First-principles data

Sn3Si5 [Pm] by GW (G0W0 from PBE) → calculated band gap 0.60 eV
monoclinic Hf3S2Se2Te2 [C2/m], nanosheet, 1-layer-thick film by DFT-r2SCAN → calculated band gap 0.00 eV
rhombohedral PbCdSTe(11-20) slab [R3m], 6.4 Å slab by DFT-PBE → calculated band gap 1.86 eV
anti-PbCl2-type dicesium selenide(001) slab, 10.7 Å slab by DFT-r2SCAN → calculated band gap 2.02 eV
SnOS [P213] by HSE06@PBE → calculated band gap 0.90 eV
monoclinic PtPdGeSi(010) slab [P2_1/m], 3.6 Å slab by DFT-PBE → calculated band gap 0.00 eV
orthorhombic MoPt(100) slab [Pmma], 4.5 Å slab by WC → calculated band gap 0.00 eV
AgIn [P3m1], (11-20) surface, 7.8 Å film by rSCAN → calculated band gap 0.00 eV